Computed values

* Hg3SSeTe (No. 156): PBE bulk modulus 40 GPa